formula  case  functional  remark  log10(r/s⁻¹) per free site from the gas at 1 Torr and 200 °C  log10(r/s⁻¹) per free site from the gas at 1 Torr and 300 °C  log10(r/s⁻¹) per free site from the gas at 1 Torr and 400 °C  log10 of the first-order rate constant in s⁻¹ for barrier crossing from the adsorbed state at 100 °C  log10 of the first-order rate constant in s⁻¹ for barrier crossing from the adsorbed state at 200 °C  log10 of the first-order rate constant in s⁻¹ for barrier crossing from the adsorbed state at 300 °C
α-cristobalite SiO2(101) with a single-silanol surface concentration of 4.9 × 10¹⁴ cm⁻²  reaction O-AlCl2* + H2O2 → O-AlCl(OOH)* + HCl (co-reactant's ligand exchange; following O-H* + AlCl3 → O-AlCl2* + HCl; the grafted Al is bonded to one O and one OH of the surface), 1.63 nm² supercell  transition-state theory on rev-vdW-DF2//r²SCAN+rVV10  r2SCAN+rVV10 missed its lab check on barriers; a higher saddle may lie on the way  -1.7  -1.2  -0.8  -3.1  0.2  2.3